Simulation summary

| compound | system | theory | remark | final-state (screening) part of the O 1s shift (relative to the substrate's own line) [eV] |
|---|---|---|---|---|
| hydroxylated (0001) slab of wurtzite ZnO (bridging OH: 5.6 nm⁻²) | surface O atom (bonded to 2 Zn, and to Al of the adsorbate; 0.2 Å above the adsorbate-free surface's top heavy atom) beside the adsorbed product of the step O-H* + AlCl3 → O-AlCl2* + HCl, at a coverage of 0.92/nm² | r²SCAN ΔSCF on r²SCAN+rVV10 geometries | its lab check passed, but had no case like this; the slab has an unscreened polarization field; the product may have lower forms | 0.52 |